Simulation summary

When the tantalum interstitial in monoclinic hafnium oxide (total magnetic moment 0 μB for q = +5 and 1 μB for q = +4) is calculated with HSE (remark: the same atoms are lower as another defect; an unsure charge correction; such values missed their lab check), the E(q = +5, R_eq of q = +4) − E(q = +5, R_eq of q = +5) is 0.93 eV, the Huang–Rhys factor S for relaxation in charge state +5 from the geometry of charge state +4 is 22, the effective phonon frequency ħΩ for charge state +5 in the +5/+4 configuration coordinate diagram is 35 meV, the E(q = +4, R_eq of q = +5) − E(q = +4, R_eq of q = +4) is 0.95 eV, the Huang–Rhys factor S for relaxation in charge state +4 from the geometry of charge state +5 is 22 and the effective phonon frequency ħΩ for charge state +4 in the +5/+4 configuration coordinate diagram is 35 meV.